Calculated properties

[r2SCAN on HSE06 geometries] wurtzite GaN (P63mc), K on Ga's site, charge +1, spin 3/2, about Cs symmetry, nucleus: Ga with 4 N at 1.93 to 1.95 Å, 1.95 Å from the atom with the most spin, mean of 2 alike (remark: a state with opposed spins is lower; the ground state is unsure; the isotropic part lacks core polarization; in a test radical the isotropic part was over 25% off the all-electron value): isotropic hf interaction constant a of ⁶⁹Ga = -29.3 MHz, anisotropic part (A∥ − a_iso)/2 of the ⁶⁹Ga hyperfine interaction = 0.56 MHz